Calculated properties

* amorphous mixed oxide of indium, gallium and zinc in the atomic proportions 10:1:1, O atom (neighbours Zn at 1.91 Å (which has 4 O), In at 2.04 Å (5 O), In at 2.10 Å (5 O); 3.45 Å from the defect) at an O vacancy holding one H (charge -1; as H on metal; the missing O was bonded to 2 In and 1 Ga; nearest metals Ga at 2.0 Å, In at 2.7 Å, In at 3.0 Å, In at 3.1 Å and In at 3.4 Å): LAK ΔSCF on r2SCAN geometries (remark: not checked against measurements; a learned potential made the glass; it may ionize in a larger cell; metals trap two of the electrons, and in HSE06 such forms are almost never as stable as charge +1; includes a lasting rearrangement of the glass; without the cell's charged background, about 0.2 eV higher per unit of positive charge) ΔBE(O 1s) relative to the O mean in the defect-free film -0.36 eV
* aqueous conversion of [Cu(C2F3O2)(H2O)3] (distorted tetrahedral, singlet, ligand bound by 1 carboxyl O) to [Cu(C2F3O2)(H2O)2] (T-shaped, singlet, ligand bound by 1 carboxyl O), balanced by liquid water; ligand, in any protonation state: trifluoroacetate: PBE0-D3(BJ)/SMD//B3LYP-D4 with no outer waters (remark: not checked against measurements) ΔG⦵ at 25 °C -9.1 kJ/mol